1. zinc-blende AlP, B incorporated on the Al sublattice (BAl), with 1 × 10²⁰ cm⁻³ of charge-neutral defects: HSE06 (partly with r2SCAN force constants) + T-matrix and Boltzmann transport (remark: the same calculation in r2SCAN missed its lab check) reduction of the lattice thermal conductivity at 300 K 34 %, added thermal resistivity at 300 K 4.9 m K/kW
2. CH3C(CH3)N(ads) → CH3C(CH2)N(ads) + H(ads) on the Mo(111) surface: RPBE//rev-vdW-DF2 activation barrier from the adsorbed reactant 0.33 eV
3. InGaZnO4 in a low-density amorphous state at 5.24 g/cm³, O atom (bonded to 3 In and 1 Zn at 2.01 to 2.29 Å), quenched structure 1, no defects: HSE06 on r2SCAN geometries (remark: such values missed their lab check; a learned potential made the glass) quadrupole coupling C_Q of ¹⁷O 2.11 MHz
4. adsorbed H atom on Cu(111): optB88-vdW//rev-vdW-DF2 (remark: the same calculation in rev-vdW-DF2 missed its lab check) formation energy (against H2(g)) -0.16 eV